First-principles data

[r2SCAN+D3(BJ)] LiZnCl3 (Cmc21), sheet, 2 layers: ionization potential = 8.14 eV
[r2SCAN] Fe1 Pd2 Zn1 (P4/mmm, No. 123): density of states within about 0.2 eV of the Fermi level = 0.447 states/eV per atom, mean Fermi velocity = 5.503 10⁵ m/s, spin polarisation near the Fermi level = -52.79 %, largest spin moment on one atom = 3.262 μB
[HSE06] Fe2 O3 Se2 Sm2 (I4/mmm, No. 139): largest spin moment on one atom = 4.901 μB
[r2SCAN] EuGe2-type barium silicide, Sc substitutional on Ba (ScBa), 16.7% Sc substitution: density of states within about 0.4 eV of the Fermi level = 0.273 states/eV per atom